[rev-vdW-DF2] Al(CH3CH(CH2)CH3)Br2 on the Al-terminated Al3Ta(110) surface: shortest bond from adsorbate Al to surface Ta = 2.81 Å, shortest bond from adsorbate Al to surface Al = 3.01 Å, shortest bond from adsorbate Br to surface Al = 2.51 Å, longest Al-Br bond length within the adsorbate = 2.60 Å, Al-C bond length within the adsorbate = 2.00 Å, C-C bond length within the adsorbate = 1.53 Å